Crystal; Space group; Case; Functional; Remark; Fermi contact hyperfine parameter a of ¹¹⁵In [MHz]; Axial hyperfine parameter b for indium-115 (with A∥ = a + 2b) [MHz]
InGaZnO₄; P2/m, monoclinic; tin–fluorine complex (Sn_Ga–Fᵢ), Ga and Zn ordered in rows, charge +1, spin 1/2, about Cs symmetry, nucleus: In with 6 O at 2.16 to 2.26 Å, 5.15 Å from the atom with the most spin; r2SCAN on HSE06 geometries; the isotropic part lacks core polarization; -9.44; 0.14
bixbyite In₂O₃; Ia-3, cubic; chromium incorporated on the indium sublattice (Cr_In), charge 0, spin 3/2, on the In site with 6 O at a mean 2.18 Å, about S6 symmetry, nucleus: In with 6 O at 2.13 to 2.24 Å, 3.81 Å from the atom with the most spin, mean of 6 alike; PBEsol on HSE06 geometries; the isotropic part lacks core polarization; 7.63; 0.45